DFT results

Within r2SCAN, SiGe (F-43m) with Tl on 3.12% of the Si sites (7.3×10²⁰ cm⁻³) (ordered alloy, periodic array of neutral dopants, at the undoped r2SCAN lattice) (remark: not checked against measurements) is found to have a change from spin-orbit coupling in the Fermi level's depth in the band (undoped host with as many holes in rigid bands) of 0.055 eV.